Simulation summary

monoclinic Sr3Au2Sn3Pb in #8 / MACE-MPA-0 (machine-learned potential) (remark: doubtful: this method may have relaxed the cell to another structure than the given one) / volume per atom 30.4 A^3/atom
monoclinic Ru2Al3Ga in #5 / DFT (PBEsol) / volume per atom 13.8 A^3/atom
monoclinic InAl3P4 in #8 / PET-OMat-S (machine-learned potential) / volume per atom 22.1 A^3/atom
monoclinic Ba3La3AsP2Se3 in #8 / B3PW91 / volume per atom 32.3 A^3/atom
HfZrW4 in F-43m / HSE12s / volume per atom 18.3 A^3/atom
orthorhombic La2NiSn4 in #38 / PET-OMat-S (machine-learned potential) / volume per atom 26.3 A^3/atom
tetragonal Al4NPAs2 in #121 / DFT (r2SCAN) / volume per atom 18.3 A^3/atom
triclinic Mg4Zn2CoNiF16 in #2 / DFT (r2SCAN) / volume per atom 11.1 A^3/atom